Calculations on O interstitial near the SiO$_{2}$/Si$_{3}$N$_{4}$ interface (host a-Si$_{3}$N$_{4}$, depth from interface 1: 0.5 Å, bonded neighbors: 2 Si at q = +1, 2 Si at q = -2) with HISS (remark: one site in one model; shallow levels aren't counted; the defect moves or rebonds away from this site; its depth differs with its charge) yield an equilibrium charge state for E$_{F}$ = E$_{VBM}$ of a-Si$_{3}$N$_{4}$ of 1 e and an equilibrium charge state at E$_{F}$ = E$_{C}$ in a-Si$_{3}$N$_{4}$ of -2 e.